Computed values

1. MoW3Se5Te3 (space group P3m1, No. 156), strained +1.5% in shear between [11-20] and [0001]: GLLB-SC calculated minimum direct energy gap 0.800 eV